DFT results

Compound & Symmetry & Functional & Density of states N(E) averaged over approximately E$_{F}$ ± 0.4 eV [states/eV per atom] \\
\hline
Al$_{4}$MoRu & Cmmm, No. 65 & PBE & 0.839 \\